First-principles data

V_As near the Al2O3/As-terminated In0.5Ga0.5As(001) interface (9.7 Å from interface 1 toward the In0.5Ga0.5As bulk, top As-terminated (001) In0.5Ga0.5As/Al2O3 boundary, bonds to 2 Ga + 2 In) was studied in TASK (remark: one site in one model; one charge is only metastable; not converged with the cell's size; the same calculation in HSE06 missed its lab check), where its thermodynamic charge-state transition energy (-1/-2) from the valence band top of In0.5Ga0.5As equals 1.07 eV.